Calculated properties

According to MACE-MPA-0 (machine-learned potential), Mg$_4$Nb$_2$O$_9$ in P321 (P321 order with 8% unlike pairs) has a relative energy vs. P$\bar{3}$c1 ordering of 119.7 meV/atom.